MgHfPt6 (space group P4/mmm) by r2SCAN -> wavelength of the dip in reflectivity 700 nm, dip reflectance 52 %
Y5ZnTe4 (space group I4/m) by r2SCAN+rVV10 -> wavelength of the dip in reflectivity 450 nm, dip reflectance 25 %
Ba2RuRhGa6 (space group Immm) by r2SCAN -> wavelength of the dip in reflectivity 510 nm, dip reflectance 45 %
Ba2Pd5Ga4 (space group Fmmm) by r2SCAN -> wavelength of the dip in reflectivity 420 nm, dip reflectance 34 %